DFT results

According to optB88-vdW, TaNb5As6 (#187) (remark: doubtful: it includes the strain energy of another functional's geometry) has a ΔEf of -0.57 eV atom⁻¹. According to PBE, Lu4Co3Al16 (#123) has a ΔEf of -0.46 eV atom⁻¹. According to WC, Cr6SiAs (#200) (remark: doubtful: it includes the strain energy of another functional's geometry) has a ΔEf of -0.21 eV atom⁻¹. According to PBE+U, NaFeF3 (sodium iron trifluoride) (#63) has a ΔEf of -2.75 eV atom⁻¹. At the LDA level, Al6N5Sb (#156) (remark: doubtful: it includes the strain energy of another functional's geometry) shows a ΔEf of -1.31 eV atom⁻¹. According to PBEsol, Ca2PbSnO6 (#123) has a ΔEf of -1.85 eV atom⁻¹. According to PBEsol, double perovskite Ba2NiMoO6 (Fm-3m) has a ΔEf of -2.28 eV atom⁻¹. At the LDA level, TiReS3Se (P3m1) (remark: doubtful: it includes the strain energy of another functional's geometry) shows a ΔEf of -0.82 eV atom⁻¹. At the SevenNet-l3i5+D3(BJ) (machine-learned potential) level, CdCl2 (cadmium(II) chloride) (#164) shows a ΔEf of -1.20 eV atom⁻¹. In experiments on CdCl2 (C19, R-3m), the formation enthalpy is -391.5 kJ/mol (298.15 K). At the PBEsol level, CsAsTe2 (P4/mbm) shows a ΔEf of -0.24 eV atom⁻¹. At the r2SCAN+rVV10 level, SbI4 (#74) (remark: doubtful: it includes the strain energy of another functional's geometry) shows a ΔEf of -0.47 eV atom⁻¹. According to PBE+U, MnFe2Ga3O9 (Cmcm) has a ΔEf of -1.93 eV atom⁻¹.